Calculations on La4Pd3Rh (P-1) (P1 order with 25% unlike pairs) with HSE (remark: doubtful: it includes the strain energy of another functional's geometry) yield a formation energy of -0.95 eV/atom.
With WC, we obtain for intermetallic WCo₄Ti₅ (P4/mmm, #123) (remark: doubtful: it includes the strain energy of another functional's geometry) a formation energy of -0.33 eV/atom.
With GGA-PBEsol, we obtain for Pb₇S₃SeTe₃ (R3m, #160) a formation energy of -0.46 eV/atom.
With GGA-PBEsol, we obtain for Cu₂CdSiS₄ (Ama2, #40) a formation energy of -0.41 eV/atom.
Calculations on magnesium manganese niobium oxide (MgMn₂NbO₆) (P1, #1) with r²SCAN+rVV10 yield a formation energy of -2.59 eV/atom.
Calculations on Sr2ZnO3 (P-3m1) with rMS-RPBEl yield a formation energy of -1.96 eV/atom.
Calculations on intermetallic Fe₇Sn (I4/mmm, #139) with GGA-PBEsol yield a formation energy of 0.03 eV/atom.
With PET-OMat-S (machine-learned potential), we obtain for hafnium zirconium sulfide (Hf₃ZrS₈) (R3̄m, #166) (remark: doubtful: it includes the strain energy of another functional's geometry) a formation energy of -1.57 eV/atom.
Calculations on In₂Ga₂BSb₅ (R3m, #160) with PET-OMAD-S (machine-learned potential) yield a formation energy of 0.14 eV/atom.
With vdW-DF-C09, we obtain for TiCr2 (Fd-3m) (remark: doubtful: it includes the strain energy of another functional's geometry) a formation energy of -0.11 eV/atom.
With LAK, we obtain for potassium scandium selenide (KScSe₂) (P4/mbm, #127) a formation energy of -1.46 eV/atom.
Calculations on intermetallic LiVOsSn (F4̄3m, #216) with HSE yield a formation energy of -0.31 eV/atom.
With rSCAN, we obtain for niobium tetratelluride (P4/mcc, #124) (remark: doubtful: it includes the strain energy of another functional's geometry) a formation energy of -0.36 eV/atom.
Calculations on intermetallic Ba₂PtAl (R3m, #160) with WC (remark: doubtful: it includes the strain energy of another functional's geometry) yield a formation energy of -0.58 eV/atom.
Calculations on Rb₂MnFeC₆N₆ (Fm3̄m, #225) with mBEEF (remark: doubtful: it includes the strain energy of another functional's geometry) yield a formation energy of -0.31 eV/atom.
With rVV10, we obtain for cesium rubidium calcium hydride (CsRbCaH₄) (Cmcm, #63) (remark: doubtful: it includes the strain energy of another functional's geometry) a formation energy of -0.44 eV/atom.
Calculations on RbCaCO₃F (P6̄m2, #187) with r²SCAN yield a formation energy of -2.62 eV/atom.
With PET-OMat-S (machine-learned potential), we obtain for TaCu4Al3 (P4/mmm) a formation energy of -0.15 eV/atom.
With GGA-PBEsol, we obtain for palladium platinum nickel silicide (Pd₂PtNiSi₄) (Amm2, #38) a formation energy of -0.58 eV/atom.
With HSE, we obtain for Mg₂SbAs₃ (Cmc2₁, #36) a formation energy of -0.33 eV/atom.
With PBEsol+SOC, we obtain for W2PtAl3 (R-3m) a formation energy of -0.27 eV/atom.
Calculations on tungsten antimonide (WSb₂) (I4/mcm, #140) with DFT-LDA (remark: doubtful: it includes the strain energy of another functional's geometry) yield a formation energy of 0.29 eV/atom.
Calculations on iridium germanide (IrGe₂) (Fm3̄m, #225) with r²SCAN yield a formation energy of -0.24 eV/atom.
With rVV10, we obtain for hafnium tin vanadium selenide (Hf₂SnV₂Se₁₀) (P3̄m1, #164) a formation energy of -0.78 eV/atom.
Calculations on potassium calcium lead iodide (K₂CaPbI₆) (Fm3̄m, #225) with MS-B86bl (remark: doubtful: it includes the strain energy of another functional's geometry) yield a formation energy of -1.25 eV/atom.
With r²SCAN+D3(BJ), we obtain for vacancy-ordered double perovskite rubidium hexabromopalladate (Fm3̄m, #225) a formation energy of -1.35 eV/atom.
With r²SCAN, we obtain for intermetallic Ti₅Mg₄ (I4/mmm, #139) (remark: doubtful: it includes the strain energy of another functional's geometry) a formation energy of 0.15 eV/atom.
With MS-B86bl, we obtain for intermetallic Zr₃IrPdIn₃ (P6̄, #174) (remark: doubtful: it includes the strain energy of another functional's geometry) a formation energy of -0.66 eV/atom.
Calculations on Ag2CdS2 (P21/c) with vdW-DF yield a formation energy of -0.33 eV/atom.
With r²SCAN+D3(BJ), we obtain for TaMo₃SSe₇ (Pm, #6) a formation energy of -0.83 eV/atom.
With r²SCAN, we obtain for intermetallic FeCo₃Pd₄Ni₆ (Pm, #6) a formation energy of 0.06 eV/atom.
With DFT-LDA, we obtain for palladium platinum boride (Pd₂PtB₂) (C2, #5) (remark: doubtful: it includes the strain energy of another functional's geometry) a formation energy of -0.20 eV/atom.